First-principles data

CoPt3 in Pm-3m, Mn substituting for Co, 1 in 8 / DFT-r2SCAN / lattice parameter along the a axis 3.876 angstrom / mean distance between the dopant and its 12 nearest neighbours 2.754 angstrom / change in cell volume per atom 0.457 %
CuMn₂As₂O₈ in P-1, (001) slab, 18.5 Å film / optB88-vdW (remark: doubtful: it includes the strain energy of another functional's geometry) / surface energy σ 0.62 J m⁻²
CuAgCo₂ in R3m, (11-20) slab, 6.5 Å film / DFT-HSE06 (remark: doubtful: it includes the strain energy of another functional's geometry) / surface energy σ 1.05 J m⁻²
SrBaGe₂ in Pmc2₁ / PET-MAD-S 1.6 (machine-learned potential) / arithmetic mean of the Voigt and Reuss shear moduli 26.78 GPa / polycrystalline Young's modulus (Hill) 65.13 GPa / Voigt-Reuss-Hill Poisson ratio ν_VRH 0.216 / polycrystalline P-wave velocity 3.861 km s⁻¹ / transverse acoustic velocity vT in polycrystalline form 2.324 km s⁻¹ / Debye temperature from elastic wave velocities 243.6 K
BaCF in C2/m, (010) slab, 10.8 Å film / DFT-HSE06 / calculated band gap Eg 4.07 eV
HgScCsF₆ in P312, neutral native Cs interstitial (Csᵢ), 27-atom cell, from the pure elements / DFT-PBEsol / defect formation energy -2.00 eV
Ba3Al2GeSi in C2/c / DFT-r2SCAN / lattice parameter along the a axis 6.725 angstrom / cell length b 19.99 angstrom / cell length c 6.725 angstrom / density ρ 4.227 g/cm^3 / mean NN distance 2.973 angstrom / lattice parameter β (conventional cell) 99.99 °
Co3Al2B2 in Cmmm, (100) surface, 4.4 Å film / BEEF-vdW / magnetization M 0.26 μ_B/atom
Al₃Ga₂In₂Sb₇ in Imm2, substitutional Zn impurity at the Al site (Zn_Al) (site 1 of 2), 1 in 6 / DFT-r2SCAN / lattice parameter along the a axis 4.417 angstrom / cell length b 31.11 angstrom / cell length c 6.243 angstrom / mean distance between the dopant and its 4 nearest neighbours 2.638 angstrom / change in cell volume per atom -0.469 %
CrTiHf₂C₄ in C2/m, (010) slab, 6.3 Å film / DFT-PBEsol / surface energy σ 3.18 J m⁻²
Au8In2Ge in Immm, (001) surface, 11.8 Å film / DFT-r2SCAN / surface energy σ 0.87 J m⁻²
Pt₃W₂ReHf₆ in Cmmm / DFT-PBEsol / ΔHf -0.60 eV atom⁻¹